First-principles data

| compound | system | theory | remark | result |
|---|---|---|---|---|
| ferroelectric orthorhombic HfO2 | F_O center, lowest-energy configuration for each charge state | DD-r²SCAN | not checked against measurements | relaxation volume for q = +1, E_F at the VBM 0.3 Å^3; defect relaxation volume in charge state +1 at E_F = E_CBM 2.1 Å^3; dΔE_f/dε for (001) in-plane biaxial strain (positive in tension), q = +1, ε_F = 0 at the VBM -4 meV/%; strain coefficient of the formation energy for uniaxial stress along [100], tension positive, charge state q = +1, E_F = VBM -21 meV/% |
| α-quartz SiO2(0001), 9.7 geminal silanols/nm², after 9.7 OH/nm² were exchanged for Cl | reaction OH(surface) + 1/2 Cl2(g) → Cl(surface) + 1/2 O2(g) + 1/2 H2(g), 1.44 nm² surface cell | r²SCAN+rVV10 | not checked against measurements; a rebuilt layer, which a real surface needn't reach | ΔE_r averaged over coverage from 0 to this value 2.08 eV |
| amorphous indium gallium oxide with an atomic In:Ga ratio of 1:2 | H atom (neighbours Ga at 1.58 Å (which has 3 O), In at 2.20 Å (5 O); nearest O at 2.69 and 2.73 Å) at an O vacancy holding one H (charge 0; as H on metal; the missing O was bonded to 2 In and 1 Ga; nearest metals Ga at 1.6 Å, In at 2.2 Å, In at 2.7 Å, Ga at 3.1 Å and Ga at 3.4 Å) | r2SCAN meta-GGA | not checked against measurements; a learned potential made the glass; this form is never the stable one in HSE06 | isotropic hyperfine constant A_iso of ¹H 33.1 MHz; principal ¹H hyperfine coupling constant of least magnitude 30.0 MHz; ¹H A-tensor principal value (middle by absolute value) 31.4 MHz; ¹H A-tensor principal value (largest by absolute value) 37.9 MHz |
| NH2 adsorbed at the bare (001) face of β-Mo2N | 0.69 intact molecules per nm² | r²SCAN+rVV10 | the surface is metastable, as it has a lower form | shortest adsorbate–surface N–Mo distance 2.20 Å; maximum change in N–H bond length upon adsorption -0.012 Å |